DFT results

Al2 Sc1 [Fd3̄m], randomly distributed Sc vacancies, Sc-site fraction 18%, overall site fraction 5.9/100, no phonons, direction-averaged; r2SCAN + Kubo-Greenwood on PBEsol geometries (remark: not checked against measurements); residual resistivity 91.8 μΩ cm; residual resistivity per defect concentration 16 μΩ cm per % of sites
WSi2 [I4/mmm], randomly placed interstitial N atoms, 12.2 per 100 lattice sites, atoms at rest, averaged over directions; PBEsol + Kubo-Greenwood (remark: not checked against measurements; the true value may be far higher, owing to localization; the host has few or slow carriers, so it may be off severalfold; a cell changed shape, which a film might not allow); residual resistivity 508 μΩ cm; residual resistivity per defect concentration 42 μΩ cm per % of sites
Ru₂Al₃ as a non-crystalline solid, static configuration from a melt quench; LDA + Kubo-Greenwood on PBEsol geometries (remark: the same calculation in r2SCAN missed its lab check on glasses; the true value may be far higher, owing to localization; a learned potential made the glass); residual resistivity 311 μΩ cm
N1 Ta1 [P6̄m2], H randomly substituted for N, N-site fraction 24%, overall site fraction 11.8/100, no phonons, direction-averaged; r2SCAN + Kubo-Greenwood on PBEsol geometries (remark: not checked against measurements; unreliable and perhaps mostly an artifact, as the method gives even the perfect crystal a sizable resistivity; the host has few or slow carriers, so it may be off severalfold; many defects may have changed form on relaxing; not fully relaxed); residual resistivity 432 μΩ cm; residual resistivity per defect concentration 37 μΩ cm per % of sites
ZrN [Fm-3m], randomly placed C atoms on N sites, 12.0 per 100 lattice sites, or 24% of the N sites, atoms at rest, averaged over directions; PBEsol + Kubo-Greenwood (remark: not checked against measurements); residual resistivity 7.0 μΩ cm; residual resistivity per defect concentration 0.58 μΩ cm per % of sites
Al1 Ru1 [Pm3̄m], S randomly substituted for Al, Al-site fraction 6%, overall site fraction 2.8/100, no phonons, direction-averaged; PBEsol + Kubo-Greenwood (remark: not checked against measurements); residual resistivity 9.2 μΩ cm; residual resistivity per defect concentration 3.3 μΩ cm per % of sites
HfAl [Cmcm], antisite disorder, long-range order parameter 0.00, where 1 is ordered and 0 random, atoms at rest, averaged over directions; LDA + Kubo-Greenwood on PBEsol geometries (remark: not checked against measurements; the lattice partly rebuilt itself on relaxing; a cell changed shape, which a film might not allow); residual resistivity 171 μΩ cm
Nb1 Si2 [P6₂22], O atoms randomly occupying interstitial sites, N_defects/N_sites = 5.8/100, static ions, directional average; r2SCAN + Kubo-Greenwood on PBEsol geometries (remark: not checked against measurements); residual resistivity 207 μΩ cm; residual resistivity per defect concentration 36 μΩ cm per % of sites
Si2 Ti1 [Fddd], disorder due to antisite defects, long-range order parameter S = 0.51, with 1 fully ordered and 0 fully disordered, static lattice, directionally averaged; LDA + Kubo-Greenwood on PBEsol geometries (remark: not checked against measurements; the lattice partly rebuilt itself on relaxing; a cell changed shape, which a film might not allow; not fully relaxed); residual resistivity 165 μΩ cm
W [Im3̄m], C atoms randomly occupying interstitial sites, N_defects/N_sites = 6.0/100, static ions, directional average; PBEsol + Kubo-Greenwood (remark: not checked against measurements; spin-orbit coupling, which is left out, would probably raise it); residual resistivity 38.7 μΩ cm; residual resistivity per defect concentration 6.5 μΩ cm per % of sites
N1 W2 [I4₁/amd], O randomly substituted for N, N-site fraction 19%, overall site fraction 6.2/100, no phonons, direction-averaged; r2SCAN + Kubo-Greenwood on PBEsol geometries (remark: not checked against measurements); residual resistivity 36.8 μΩ cm; residual resistivity per defect concentration 5.9 μΩ cm per % of sites
NiAl [Pm-3m], randomly placed interstitial C atoms, 6.1 per 100 lattice sites, begun on the site that a DFT search chose, atoms at rest, averaged over directions; r2SCAN + Kubo-Greenwood on PBEsol geometries (remark: not checked against measurements; the interstitials may not be on their most stable site; another site could change it twofold or more; many interstitials left their starting site; a cell changed shape, which a film might not allow; not fully relaxed); residual resistivity 72.1 μΩ cm; residual resistivity per defect concentration 12 μΩ cm per % of sites
Mo [Im3̄m], P randomly substituted for Mo, N_defects/N_sites = 6.0/100, static ions, directional average; r2SCAN + Kubo-Greenwood on PBEsol geometries (remark: not checked against measurements); residual resistivity 45.1 μΩ cm; residual resistivity per defect concentration 7.5 μΩ cm per % of sites
C1 W1 [P6̄m2], randomly distributed W vacancies, W-site fraction 12%, overall site fraction 5.9/100, no phonons, direction-averaged; PBEsol + Kubo-Greenwood (remark: not checked against measurements; some light atoms bonded to each other); residual resistivity 266 μΩ cm; residual resistivity per defect concentration 45 μΩ cm per % of sites
Al3 Sc1 [Pm3̄m], Al randomly substituted for Sc, Sc-site fraction 12%, overall site fraction 2.9/100, no phonons, direction-averaged; PBEsol + Kubo-Greenwood (remark: not checked against measurements); residual resistivity 30.6 μΩ cm; residual resistivity per defect concentration 11 μΩ cm per % of sites
Al1 Ir1 [Pm3̄m], N atoms randomly occupying interstitial sites, c = 6.1/100 per lattice site, initialized at the position found in a DFT site search, static ions, averaged over current directions; r2SCAN + Kubo-Greenwood on PBEsol geometries (remark: not checked against measurements; spin-orbit coupling, which is left out, would probably raise it; the interstitials may not be on their most stable site; another site could change it twofold or more; many interstitials left their starting site; a cell changed shape, which a film might not allow; not fully relaxed); residual resistivity 104 μΩ cm; residual resistivity per defect concentration 17 μΩ cm per % of sites
Al1 Ti1 [P4/mmm], randomly distributed Ti vacancies, Ti-site fraction 12%, overall site fraction 5.9/100, no phonons, direction-averaged; PBEsol + Kubo-Greenwood (remark: not checked against measurements; a cell changed shape, which a film might not allow); residual resistivity 86.4 μΩ cm; residual resistivity per defect concentration 15 μΩ cm per % of sites
Ni2Si [Pnma], randomly placed Ni atoms on Si sites, 12.0 per 100 lattice sites, or 36% of the Si sites, atoms at rest, averaged over directions; r2SCAN + Kubo-Greenwood on PBEsol geometries (remark: not checked against measurements; a cell changed shape, which a film might not allow); residual resistivity 61.1 μΩ cm; residual resistivity per defect concentration 5.1 μΩ cm per % of sites
CoAl [Pm-3m], randomly placed Al atoms on Co sites, 2.8 per 100 lattice sites, or 6% of the Co sites, atoms at rest, averaged over directions; LDA + Kubo-Greenwood on PBEsol geometries (remark: not checked against measurements; over 15% unsure, as the sampled cells differ; the extrapolation to zero broadening is over 20% unsure); residual resistivity 45.6 μΩ cm; residual resistivity per defect concentration 16 μΩ cm per % of sites
Ni1 Si2 [Fm3̄m], Ge randomly substituted for Si, Si-site fraction 4%, overall site fraction 2.9/100, no phonons, direction-averaged; r2SCAN + Kubo-Greenwood on PBEsol geometries (remark: not checked against measurements; the extrapolation to zero broadening is over 20% unsure; may be somewhat high, as the method gives the perfect crystal a resistivity too); residual resistivity 5.7 μΩ cm; residual resistivity per defect concentration 2.0 μΩ cm per % of sites
Al2Y [Fd-3m], randomly placed Al vacancies, 5.9 per 100 lattice sites, or 9% of the Al sites, atoms at rest, averaged over directions; PBEsol + Kubo-Greenwood (remark: not checked against measurements); residual resistivity 106 μΩ cm; residual resistivity per defect concentration 18 μΩ cm per % of sites
Mo2N [I41/amd], randomly placed Al atoms on Mo sites, 6.2 per 100 lattice sites, or 9% of the Mo sites, atoms at rest, averaged over directions; LDA + Kubo-Greenwood on PBEsol geometries (remark: not checked against measurements; the perfect host distorts too; even the perfect host changes shape in PBEsol, so it may not keep this structure); residual resistivity 99.7 μΩ cm; residual resistivity per defect concentration 16 μΩ cm per % of sites
Al1 Rh1 [Pm3̄m], randomly distributed Al vacancies, Al-site fraction 12%, overall site fraction 6.1/100, no phonons, direction-averaged; r2SCAN + Kubo-Greenwood on PBEsol geometries (remark: not checked against measurements; over 15% unsure, as the sampled cells differ); residual resistivity 22.2 μΩ cm; residual resistivity per defect concentration 3.6 μΩ cm per % of sites
Mo1 Si2 [I4/mmm], Mo randomly substituted for Si, Si-site fraction 9%, overall site fraction 5.8/100, no phonons, direction-averaged; r2SCAN + Kubo-Greenwood on PBEsol geometries (remark: not checked against measurements; the true value may be far higher, owing to localization; the host has few or slow carriers, so it may be off severalfold; run without spin, though such a defect may be magnetic); residual resistivity 436 μΩ cm; residual resistivity per defect concentration 75 μΩ cm per % of sites
C1 Ti1 [Fm3̄m], randomly distributed Ti vacancies, Ti-site fraction 24%, overall site fraction 12.0/100, no phonons, direction-averaged; LDA + Kubo-Greenwood on PBEsol geometries (remark: not checked against measurements; many defects may have changed form on relaxing; some light atoms bonded to each other; not fully relaxed); residual resistivity 259 μΩ cm; residual resistivity per defect concentration 22 μΩ cm per % of sites
Rh₆₅Al₃₅ as a non-crystalline solid, static configuration from a melt quench; PBEsol + Kubo-Greenwood (remark: the same calculation in r2SCAN missed its lab check on glasses; a learned potential made the glass); residual resistivity 135 μΩ cm
Cu₆₅P₃₅ as a non-crystalline solid, static configuration from a melt quench; PBEsol + Kubo-Greenwood (remark: the same calculation in r2SCAN missed its lab check on glasses; a learned potential made the glass); residual resistivity 218 μΩ cm
Al1 Zr1 [Cmcm], randomly distributed Zr vacancies, Zr-site fraction 12%, overall site fraction 6.2/100, no phonons, direction-averaged; PBEsol + Kubo-Greenwood (remark: not checked against measurements; many defects may have changed form on relaxing); residual resistivity 158 μΩ cm; residual resistivity per defect concentration 25 μΩ cm per % of sites
amorphous Cu80P20, melt-quenched, atoms at rest; r2SCAN + Kubo-Greenwood on PBEsol geometries (remark: this method missed its lab check on glasses; a learned potential made the glass); residual resistivity 157 μΩ cm
Rh1 Si1 [Pnma], Rh randomly substituted for Si, Si-site fraction 6%, overall site fraction 3.0/100, no phonons, direction-averaged; r2SCAN + Kubo-Greenwood on PBEsol geometries (remark: not checked against measurements; the host has few or slow carriers, so it may be off severalfold; a cell changed shape, which a film might not allow); residual resistivity 228 μΩ cm; residual resistivity per defect concentration 76 μΩ cm per % of sites
Ir [Fm3̄m], O atoms randomly occupying interstitial sites, N_defects/N_sites = 12.0/100, static ions, directional average; r2SCAN + Kubo-Greenwood on PBEsol geometries (remark: not checked against measurements); residual resistivity 60.7 μΩ cm; residual resistivity per defect concentration 5.1 μΩ cm per % of sites
amorphous Zr2Si, melt-quenched, atoms at rest; LDA + Kubo-Greenwood on PBEsol geometries (remark: the same calculation in r2SCAN missed its lab check on glasses; a learned potential made the glass); residual resistivity 175 μΩ cm